Computed values

PBEsol run on Sr4SnSi2GeO12 (P1) finished: formation energy = -2.6 eV atom⁻¹
MS-B86bl run on MgZrSb (P4/nmm) finished: formation energy = -0.6 eV atom⁻¹
PBEsol run on NbMoCuAl3 (R3m) finished: formation energy = -0.3 eV atom⁻¹
rSCAN run on GaAl4P2N3 (C2) (remark: doubtful: it includes the strain energy of another functional's geometry) finished: formation energy = -1.0 eV atom⁻¹
HSE06 run on Ca10MgCd (I4/mmm) finished: formation energy = -0.1 eV atom⁻¹
HSE06 run on NbMoSi4C6 (P3m1) finished: formation energy = 0.1 eV atom⁻¹
HSE06 run on AgBiF4 (I4_1/amd) finished: formation energy = -2.0 eV atom⁻¹
r2SCAN run on Ta3Ti2 (I4/mmm) finished: formation energy = 0.1 eV atom⁻¹
r2SCAN run on GeSiO4 (I-4) finished: formation energy = -2.4 eV atom⁻¹
HSE06 run on Sn3Si2C3 (Fmm2) finished: formation energy = 0.7 eV atom⁻¹
OFR2 run on CaAu2Si2 (I4/mmm) finished: formation energy = -0.5 eV atom⁻¹
HSE06 run on Sc2AlN3 (Pmmm) finished: formation energy = -1.7 eV atom⁻¹
PBEsol run on CaLaLuZn (I4/mmm) finished: formation energy = -0.1 eV atom⁻¹
WC run on Li4TiSnO6 (C2/m) finished: formation energy = -2.3 eV atom⁻¹
SCAN+rVV10 run on CdGe2Cl6 (C2/m) finished: formation energy = -1.0 eV atom⁻¹
r2SCAN run on InAlWO6 (P-31c) finished: formation energy = -2.4 eV atom⁻¹
MS1 run on Ba3Ga2O6 (I4/mmm) finished: formation energy = -2.4 eV atom⁻¹
PBEsol run on Ag3TaSSe3 (R3m) finished: formation energy = -0.4 eV atom⁻¹
PBEsol run on Cd2Mg2SeTe3 (Pmm2) finished: formation energy = -0.7 eV atom⁻¹
HSE06 run on Rh2GeSb (Pmc2_1) (remark: doubtful: it includes the strain energy of another functional's geometry) finished: formation energy = -0.8 eV atom⁻¹
r²SCAN+D3(BJ)-ATM+SOC run on Be3Zn3TeSe5 (Cm) finished: formation energy = -0.7 eV atom⁻¹
r2SCAN run on TaNO (C2/m) finished: formation energy = -2.2 eV atom⁻¹
MACE-MPA-0 (machine-learned potential) run on Ba2LaPdO6 (Fm-3m) finished: formation energy = -2.3 eV atom⁻¹
r²SCAN+rVV10 run on Ti4AgAl5 (P4/mmm) finished: formation energy = -0.4 eV atom⁻¹
PBEsol run on MgZr2Rh3 (P4/mmm) finished: formation energy = -0.7 eV atom⁻¹
SevenNet-l3i5 (machine-learned potential) run on CaIn2SnO6 (R3) finished: formation energy = -1.9 eV atom⁻¹
vdW-DF3-opt2 run on Ti4C2PSe (P-6m2) finished: formation energy = -1.2 eV atom⁻¹
r²SCAN+rVV10 run on Ag2In4Ni2Bi3Sb (C2) finished: formation energy = 0.1 eV atom⁻¹
PBEsol run on PdPtGeSi (Pmc2_1) finished: formation energy = -0.6 eV atom⁻¹
RPA@PBEsol run on Co4AlSi3 (Im-3m) (remark: doubtful: it includes the strain energy of another functional's geometry) finished: formation energy = -0.4 eV atom⁻¹
r²SCAN+SOC run on Y3AgZn2 (P4/mmm) finished: formation energy = -0.4 eV atom⁻¹
HSE06 run on KLaZr2O6 (P4/mmm) finished: formation energy = -3.4 eV atom⁻¹